Calculated properties

According to LDA, the (11-20) surface of CaZrO3 [P3m1] (3.5 Å film) has an ionization energy of 5.83 eV.